GGA-PBEsol gives a (100)-oriented surface of CuAl6 (C2/m) (11.2 Å film) a surface formation energy of 1.1 J m-2.

GGA-PBE predicts that a (010)-oriented surface of W5Mo (Cmmm) (6.8 Å film) has an electronic DOS in a window of about ±0.2 eV centered on the Fermi energy of 0.941 states/eV per atom.

DFT-LDA predicts that As incorporated on the O sublattice (site 5 of 6) in TaNbO5 (P2/m) (10% As) (remark: doubtful) has a net magnetic moment of the simulation cell (spin only) of 0.092 Bohr magnetons and a largest local spin magnetic moment μ_spin of 0.033 Bohr magnetons.

r2SCAN meta-GGA predicts that a (110)-oriented surface of Si2CGe (Pmn21) (9.2 Å film) has an electronic DOS in a window of about ±0.2 eV centered on the Fermi energy of 0.179 states/eV per atom.

PET-OMat-S (machine-learned potential) gives In3Ga3AsP4Sb (Pm) a VRH shear modulus G of 32.62 GPa, a Young's modulus (Voigt–Reuss–Hill average) of 82.33 GPa, a highest Gamma-point phonon wavenumber of the calculated cell of 317.6 cm^-1, an alloy formation enthalpy from the Pm parent compounds In3Ga3As5Sb and In3Ga3P5Sb of 2.970 meV per atom, a polycrystalline Poisson's ratio ν (Hill average) of 0.262 and a Vickers hardness (empirical model) of 4.925 GPa.

GGA-PBEsol predicts that a neutral native Si interstitial in Li15Si4 (I-43d) (38-atom cell) has an electronic DOS in a window of about ±0.4 eV centered on the Fermi energy of 0.160 states/eV per atom.

GGA-PBE gives a (11-20)-oriented surface of GeSiCSn (P3m1) (7.5 Å film) an electron affinity χ of 4.4 eV.

PBE+D3(BJ) predicts that a nanosheet of SnSSe (P21/m) (1 layer) has a mean nearest-neighbor separation of 2.627 Å, a distance between the outermost atomic planes of 3.413 Å, a unit-cell parameter a of 3.744 Å and a lattice constant b of 12.92 Å.

BLYP predicts that a (110)-oriented surface of cubic diamond (carbon) (3.8 Å film, hydrogen-capped) has a surface energy referenced to the bulk and molecular H2 of -0.898 J m-2.

GGA-PBE gives a (10-10)-oriented surface of aluminium nitride (13.5 Å film) an ionization energy of 5.6 eV. When AlN (P63mc) is measured, the ionisation energy is 9.5 eV (air-exposed epitaxial film, unchanged after sputter and anneal, synchrotron ARUPS).

GGA-PBEsol predicts that a (010)-oriented surface of Pt2AuAg (C2/m) (8.4 Å film) has an electron work function of 5.0 eV.

r2SCAN meta-GGA predicts that InGa2AsSb2 (P3m1) has an electronic DOS in a window of about ±0.4 eV centered on the Fermi energy of 0.056 states/eV per atom.

GGA-PBEsol gives Sn substituting for B in LiBSiO4 (I-4) (1 in 5) a net magnetic moment of the simulation cell (spin only) of 1 Bohr magnetons and a largest local spin magnetic moment μ_spin of 0.110 Bohr magnetons.

GGA-PBEsol predicts that the (11-20) surface of PtSeTe (P3m1) (3.9 Å film) has a mean nearest-neighbor separation of 2.447 Å, a height difference between the highest and lowest nuclei in the film of 1.859 Å and a min. internuclear distance of 2.404 Å.

GGA-PBEsol gives a (100)-oriented surface of GeSiO4 (Cmmm) (12.1 Å film) a calculated bandgap energy of 2.8 eV.

PET-OMat-S (machine-learned potential) predicts that a (10-11)-oriented surface of CaAl2Si2-type BaCd2As2 (P-3m1) (7.1 Å film) has a surface formation energy of 0.3 J m-2.